Calculated properties

compound  space group  method  remark  result
KGeSb  P6₃mc  HSE06  -  mean atomic volume 32.2 A^3/atom
PbNi₄Sc  Cmmm  MACE-MPA-0 (machine-learned potential)  without LO-TO splitting  highest Γ-point phonon frequency 287 cm^-1
In₅P₂As₂Sb  R3m  r2SCAN  without LO-TO splitting  highest Γ-point phonon frequency 320 cm^-1
SrH₄O₂Br₂  C2/m  PBEsol  -  low-frequency dielectric constant 4.4